FeBiTe [P21/c] was studied in r²SCAN (remark: doubtful: the cells may differ in a second way, such as a distortion that only some of them made, so their differences needn't come from the stated change), where its calculated smallest direct gap equals 0.555 eV.
ZnGa2STe2Se [P1] (under biaxial strain of +1.6% in the (100) plane) was studied in rev-vdW-DF2, where its calculated smallest direct gap equals 0.785 eV.